{"compound": "CoFe6Mn", "space_group": "I4/mmm, #139", "method": "r2SCAN+rVV10", "remark": "doubtful", "energy relative to the P4/mmm order with 0% unlike pairs [meV/atom]": 21.01}